First-principles data

Pd8Al7Ir [P1], close pair
functional: r2SCAN
remark: doubtful: the average over energy may be far from the value at the Fermi level itself, and can even change the other way
density of states within about 0.4 eV of the Fermi level: 0.344 states/eV per atom

Y2ScAu2 [P4/mbm, tetragonal], neutral Sc vacancy defect (VSc), supercell of 30 atoms
functional: r2SCAN
density of states within about 0.4 eV of the Fermi level: 1.019 states/eV per atom

Ca2N [R-3m, rhombohedral]
functional: PBEsol
density of states within about 0.4 eV of the Fermi level: 0.308 states/eV per atom

SrAu11Cu [P-1, triclinic], neutral Au vacancy defect (VAu) (next to 10 Au), supercell of 26 atoms
functional: HISS
density of states within about 0.4 eV of the Fermi level: 0.206 states/eV per atom

MgSc2Hf [R-3m, rhombohedral], neutral Mg vacancy defect (VMg), supercell of 36 atoms
functional: r²SCAN+rVV10
density of states within about 0.4 eV of the Fermi level: 1.198 states/eV per atom

L12 TaRh3
functional: PBEsol
density of states within about 0.4 eV of the Fermi level: 0.601 states/eV per atom

Sc2C [P-3m1], Co substituting for Sc, 1 in 18
functional: PBEsol
density of states within about 0.4 eV of the Fermi level: 0.814 states/eV per atom

HfTi9Ge6 [P312], Al substituting for Ge, 1 in 12
functional: HSE06
density of states within about 0.4 eV of the Fermi level: 0.436 states/eV per atom

FeCo2Ga [Fm-3m, cubic], Ge atom occupying a Fe lattice site (GeFe), 1-in-8 replacement
functional: r²SCAN+rVV10
density of states within about 0.4 eV of the Fermi level: 0.449 states/eV per atom
spin polarisation near the Fermi level: -12.65 %
net spin moment of the cell: 37.21 μB
largest spin moment on one atom: 2.972 μB

SnZnGe2O6 [R3], neutral F interstitial, 40-atom cell
functional: LAK
density of states within about 0.4 eV of the Fermi level: 0.041 states/eV per atom

La2Zn6Ge3 [P-62m, hexagonal], In atom occupying a Zn lattice site (InZn) (7-fold site), 1-in-18 replacement
functional: HSE06
density of states within about 0.4 eV of the Fermi level: 0.168 states/eV per atom

YCu3Al2 [Cmcm, orthorhombic], La atom occupying an Y lattice site (LaY), 1-in-4 replacement
functional: vdW-DF2
density of states within about 0.4 eV of the Fermi level: 0.439 states/eV per atom

Pd6Ag5Sn [P2/m, monoclinic], neutral antisite Pd on the Ag sublattice (PdAg) (next to 4 Ag and 8 Pd), supercell of 24 atoms
functional: optPBE-vdW
density of states within about 0.4 eV of the Fermi level: 0.386 states/eV per atom

MnRuCoGa [F-43m, cubic]
functional: BEEF-vdW
density of states within about 0.4 eV of the Fermi level: 0.782 states/eV per atom
spin polarisation near the Fermi level: 71.95 %
largest spin moment on one atom: 2.689 μB

La5Pt2Sn [Fmmm, orthorhombic]
functional: v2-sregTM
density of states within about 0.4 eV of the Fermi level: 1.091 states/eV per atom

Co2GaGe [Fm-3m, cubic]
functional: r2SCAN
density of states within about 0.4 eV of the Fermi level: 0.339 states/eV per atom
spin polarisation near the Fermi level: 20.24 %
largest spin moment on one atom: 0.814 μB

SrSi6 [Cmcm], Ni substituting for Si (site 2 of 3), 1 in 36
functional: r²SCAN+rVV10
density of states within about 0.4 eV of the Fermi level: 0.276 states/eV per atom

A15 V3Ir [Pm-3n, cubic], As atom occupying an Ir lattice site (As_Ir), 1-in-8 replacement
functional: HSE06
density of states within about 0.4 eV of the Fermi level: 0.509 states/eV per atom

PtF3 [P321, trigonal]
functional: r2SCAN
density of states within about 0.4 eV of the Fermi level: 0.368 states/eV per atom

La3Se2S [P-3m1, trigonal]
functional: r²SCAN+rVV10
density of states within about 0.4 eV of the Fermi level: 0.582 states/eV per atom

MgRuIrGe [F-43m], neutral Ir-on-Ru antisite, 32-atom cell
functional: optB88-vdW
density of states within about 0.4 eV of the Fermi level: 0.359 states/eV per atom

ZrSiP2 [Pm]
functional: r²SCAN+SOC
density of states within about 0.4 eV of the Fermi level: 0.082 states/eV per atom

HfTaNb [P3m1, trigonal], neutral Nb vacancy defect (VNb), supercell of 27 atoms
functional: rMS-RPBEl
density of states within about 0.4 eV of the Fermi level: 1.222 states/eV per atom

Hf2Pt9Pd [P4/mmm, tetragonal], neutral C at an interstitial site (C_i), supercell of 24 atoms
functional: r2SCAN
remark: doubtful
density of states within about 0.4 eV of the Fermi level: 0.521 states/eV per atom